DFT results

monoclinic hafnium dioxide (#14), Tc-for-Hf substitution, charge -1, spin 1, about C1 symmetry, nucleus: O with 2 Hf at 2.03 to 2.10 Å and 1 Tc at 2.09 Å, 2.09 Å from the atom with the most spin; DD-PBE0 on HSE06 geometries; a_iso(¹⁷O): 2.23 MHz; anisotropic part b of the ¹⁷O hyperfine interaction (A∥ = a_iso + 2b): -2.58 MHz; ¹⁷O quadrupolar coupling constant C_Q: -2.92 MHz; local spin population from Voronoi analysis: 0.040 electrons